Computed values

Calculations on the etch step (*Si)2(*SiF)SiF + MeOH(g) → (*Si)2(*SiF)Si(OCH3) + HF(g) (MeOH replacing F) on Si(100)-(2×1), with one F on each dimer atom (1.18 nm² cell) with RPBE//r²SCAN+rVV10 (remark: r2SCAN+rVV10 missed its lab check on barriers) yield a forward barrier from the adsorbed state of 0.90 eV, an E(TS) − E(separated reactants) of 0.98 eV, an E_a,rev (from adsorbed products) of 0.77 eV and a maximum energy increase from any state to any later state along the reaction path, counting desorption of 0.98 eV.
Calculations on the reaction NH2* + aniline → NHPh* + NH3 (surface group's replacement) on α-cristobalite SiO2(101) with a surface NH2 density of 4.9 nm⁻² (calculated in a cell of 1.63 square nanometers) with RPBE//r²SCAN+rVV10 (remark: not checked against measurements; the surface is metastable, as it has a lower form) yield a forward barrier from the adsorbed state of 1.69 eV, a ΔE‡ relative to separated reactants of 1.76 eV, an activation barrier for the reverse reaction, starting from the adsorbed products of 1.65 eV and an overall barrier height including desorption, max(E_j − E_i) over all states i and later states j of 1.76 eV.
Calculations on the reaction N-H* + N-SiHCl2* → (N)2SiHCl* + HCl (later ligand exchange; following N-H* + SiHCl3 → N-SiHCl2* + HCl; the grafted Si is bonded to one NH of the surface) on beta-Si3N4 (0001) surface, 6.0 NH2/nm² + 6.0 NH/nm² (cell cross-section 1.50 nm² parallel to the surface) with ωB97M-V//r²SCAN+rVV10 (remark: r2SCAN+rVV10 missed its lab check on barriers; a higher saddle may lie on the way; the saddle covers only a later part of the step) yield a barrier height of 1.48 eV, an E_a,rev (from adsorbed products) of 0.38 eV and an energetic span δE, max(E_j − E_i) with state j after state i, desorption included of 1.86 eV.
With r²SCAN+rVV10, we obtain for the reaction Hf(NEtMe)4 → Hf(NEtMe)3* + NEtMe* (dissociative adsorption) on bare m-HfO2(-111) (cell cross-section 1.31 nm² parallel to the surface) (remark: this method missed its lab check on barriers; a higher saddle may lie on the way; a lower path may exist; a more strongly bound state lies off this path; crowded by its periodic images; the saddle covers only a later part of the step) an E_a (relative to the adsorbed state) of 0.68 eV and an effective energy barrier (largest climb from any state to any later state on the path) of 0.68 eV.
Calculations on the ligand transfer F* + SnCl4 → Cl* + SnFCl3, which hands Cl to a top Ga atom (originally bonded to 3 F and 2 O) on fluorinated β-Ga2O3(010), θ(F) = 11.6 nm⁻² (simulation cell with a 1.37 nm² cross-section parallel to the surface) with r²SCAN+rVV10 (remark: this method missed its lab check on barriers; a higher saddle may lie on the way; a lower path may exist; the barrier may be largely the molecule's release from another site; the surface is metastable, as it has a lower form) yield an activation energy E_a, referenced to the adsorbed state of 0.62 eV, an energy of the transition state relative to the isolated reactants of -0.83 eV, a reverse activation barrier relative to the adsorbed products of 0.76 eV and a highest overall barrier between any state and a later state, with the desorption step counted of 1.53 eV.
Calculations on the reaction N (adatom) + Sb (top layer) → N (top layer) + Sb (adatom) (an adatom's exchange into the top layer) on clean GaSb (110) facet (cell cross-section 1.58 nm² parallel to the surface) with r²SCAN+rVV10 (remark: not checked against measurements; other bonds change too) yield a barrier height of 0.55 eV and a backward reaction barrier of 0.25 eV.
With ωB97M-V//r²SCAN+rVV10, we obtain for the reaction O-H* + O-ZnEt* → (O)2Zn* + C2H6 (later ligand exchange; following O-H* + ZnEt2 → O-ZnEt* + C2H6; the grafted Zn is bonded to two O of the surface) on amorphous InGaZnO4 with 6.9 OH per nm² (1.16 nm² cell) (remark: r2SCAN+rVV10 missed its lab check on barriers; a higher saddle may lie on the way; may be largely strain; one patch of a glass that a learned potential made) a barrier height of 1.92 eV and an E_a,rev (from adsorbed products) of 1.02 eV.
Calculations on the reaction CH4(g) + H* → CH3* + H2(g) (exchange with a surface group; the two bonds swap partners) at a surface Si atom on H-covered 4H-SiC(0001) (cell cross-section 0.98 nm² parallel to the surface) with rev-vdW-DF2//r²SCAN+rVV10 (remark: not checked against measurements) yield an E_a (relative to the adsorbed state) of 3.30 eV, an apparent activation energy (TS relative to the separated reactants) of 3.21 eV, an E_a,rev (from adsorbed products) of 3.09 eV and an energetic span δE, max(E_j − E_i) with state j after state i, desorption included of 3.30 eV.
Calculations on the reaction SiH2* → Si* + H2(g) (elimination from an adsorbed fragment; the group's H leaves with one of its own H atoms) bridging neighbouring atoms of two dimers in one row (Ge and Ge) on germanium monolayer on silicon (001)-(2×1), hydrogen-passivated away from the reaction site (cell cross-section 2.36 nm² parallel to the surface) with RPBE//r²SCAN+rVV10 (remark: not checked against measurements) yield a barrier height of 1.87 eV and an E_a,rev (from adsorbed products) of 0.92 eV.
With r²SCAN+rVV10, we obtain for the etch step XeF2(g) → 2 F (each on 1 Ti) + Xe (on 1 Ti) (XeF2 breaking its Xe-F bond) on clean TiC(100) slab (simulation cell with a 1.21 nm² cross-section parallel to the surface) (remark: not checked against measurements; no saddle was found) an activation barrier from the start of the path of 0.00 eV.
With r²SCAN+rVV10, we obtain for the reaction O-H* + O-HfCl3* → (O)2HfCl2* + HCl (later ligand exchange; following O-H* + HfCl4 → O-HfCl3* + HCl; the grafted Hf is bonded to one O and two OH of the surface) on hydroxylated hexagonal-phase La2O3 (0001) (OH coverage = 10.0 nm⁻²) (cell cross-section 1.20 nm² parallel to the surface) (remark: this method missed its lab check on barriers; a lower path may exist; the saddle may be that of another motion) a barrier height of 1.81 eV, an E_a,rev (from adsorbed products) of 0.11 eV and an energetic span δE, max(E_j − E_i) with state j after state i, desorption included of 2.18 eV.
Calculations on the reaction [C5H7O2]* + Mo(C6H6)2 → [C5H7O2]Mo(C6H6)* + C6H6 at a full inhibitor layer of acetylacetone (enol) (bound by Hacac + OH* → C5H7O2* + H2O; 3.6 per nm²) on amorphous Al2O3 with 7.2 OH per nm² (1.11 nm² cell) with rev-vdW-DF2//r²SCAN+rVV10 (remark: not checked against measurements; from a constrained structure, not a true saddle; one patch of a glass that a learned potential made; the slab has a lower form; the top may be a constrained point on the way into the layer; the true top may be higher) yield an activation energy E_a referenced to the adsorbed state of 1.96 eV.
With HSE06-D3(BJ)//r²SCAN+rVV10, we obtain for the reaction P(SiH3)3(g) + Cl* → P(SiH3)2* + SiH3Cl(g) (exchange with a surface group; the two bonds swap partners) at a surface Ge atom on Ge(001)-(2×1):Cl (cell cross-section 2.56 nm² parallel to the surface) (remark: not checked against measurements) an E_a (relative to the adsorbed state) of 0.52 eV, an apparent activation energy (TS relative to the separated reactants) of 0.01 eV, an E_a,rev (from adsorbed products) of 0.71 eV and an energetic span δE, max(E_j − E_i) with state j after state i, desorption included of 0.52 eV.
Calculations on the reaction O-H* + SiMe3(NMe2) → O-SiMe3* + HNMe2 (first ligand exchange) on hydroxylated wurtzite ZnO(10-10), with 3.0 terminal OH, 3.0 bridging OH and 3.0 H2O per nm² (cell cross-section 1.34 nm² parallel to the surface) with r²SCAN+rVV10 (remark: this method missed its lab check on barriers) yield an E_a (relative to the adsorbed state) of 0.58 eV, an apparent activation energy (TS relative to the separated reactants) of -0.20 eV, an E_a,rev (from adsorbed products) of 0.73 eV and an energetic span δE, max(E_j − E_i) with state j after state i, desorption included of 0.58 eV.
With r²SCAN+rVV10, we obtain for the reaction imidazole → N2C3H3* + H* (by N-H scission) on Mo (110), bare (cell footprint 1.12 nm²) (remark: this method missed its lab check on barriers) an activation energy E_a referenced to the adsorbed state of 0.92 eV and an apparent barrier (transition state vs. separated reactants) of -1.64 eV.
With RPBE//r²SCAN+rVV10, we obtain for the reaction O-H* + Mo(cht)(CO)3 → O-Mo(CO)3(cht·H)* (Mo(cht)(CO)3 = tricarbonyl(cycloheptatriene)molybdenum) on TiN(111), with a full layer of O in the places of the next N, and H on one O in three (0.93 nm² cell) (remark: r2SCAN+rVV10 missed its lab check on barriers; a higher saddle may lie on the way; a lower path may exist; crowded by its periodic images) an activation energy E_a referenced to the adsorbed state of 1.84 eV and an apparent barrier (transition state vs. separated reactants) of 2.06 eV.
With r²SCAN+rVV10, we obtain for the reaction Ge (adatom) + Ga (top layer) → Ge (top layer) + Ga (adatom) (an adatom's exchange into the top layer) on clean GaN (11-20) facet (cell cross-section 1.14 nm² parallel to the surface) (remark: not checked against measurements) a barrier height of 1.27 eV, a backward reaction barrier of 1.79 eV and an effective energy barrier (largest climb from any state to any later state on the path) of 1.27 eV.
Calculations on the etch step *WO + *Cl → WOCl(g) (the W is an adatom, and takes Cl from the terrace) on (110) surface of tungsten carrying 3.5 Cl per nm² on the terrace (simulation cell with a 1.13 nm² cross-section parallel to the surface) with r²SCAN+rVV10 (remark: not checked against measurements) yield an activation energy barrier of 0.57 eV and a reverse activation barrier relative to the adsorbed products of 1.35 eV.
With optB88-vdW//r²SCAN+rVV10, we obtain for the reaction MoCl5 → MoCl4* + Cl* (with one of the surface's O pulled off it and onto the Mo) on OH-terminated amorphous TiO2 (4.1 OH nm⁻²) (cell footprint 1.46 nm²) (remark: r2SCAN+rVV10 missed its lab check on barriers; a higher saddle may lie on the way; includes a surface proton's move; one patch of a glass that a learned potential made; other bonds change too) an activation energy E_a referenced to the adsorbed state of 0.10 eV.